Computed values

Within one-shot HSE06 on r²SCAN+rVV10 orbitals and geometries, an antipolar Pbca HfO2 (100) slab in vacuum (6 cation layers) (indices referred to a 10.0 × 5.2 × 5.0 Å cell, 2 O adsorbed as peroxide per 26 Å² surface cell on each side) (remark: not checked against measurements; the k-mesh can miss a band edge) is found to have an electron affinity E_ea of the termination with the higher vacuum energy, using the bulk conduction band edge of 4.29 eV and a bulk-referenced electron affinity (lower-vacuum-level side) of 2.97 eV.
an unsupported 8-cation-layer ZrO2 (110) slab cleaved from the tetragonal P42/nmc phase (indexed in a 3.6 × 3.6 × 5.2 Å basis, double-sided H2O adsorption, 2 per side per 26 Å² cell) was studied in one-shot HSE06 on r²SCAN+rVV10 orbitals and geometries (remark: not checked against measurements; sensitive to the arrangement of H; the k-mesh can miss a band edge), where its E_vac − E_CBM(bulk) averaged over both faces equals 1.01 eV.